DFT results

With TPSS, we obtain for K2BaW2O8 (R-3m) a CBM effective mass of 0.51 m_e.